DFT results

| Compound | Case | Functional | Remark | Isotropic hyperfine coupling constant of ⁶⁷Zn [MHz] | ⁶⁷Zn anisotropic hyperfine constant b (A∥ = a + 2b) [MHz] |
|---|---|---|---|---|---|
| wurtzite ZnO | (N_{O} + N_{O}) complex, charge -1, spin 1/2, about Cs symmetry, nucleus: Zn with 1 N at 1.93 Å and 3 O at 2.00 to 2.02 Å, 1.93 Å from the atom with the most spin | r2SCAN on HSE06 geometries | the isotropic part lacks core polarization | -16.6 | 1.60 |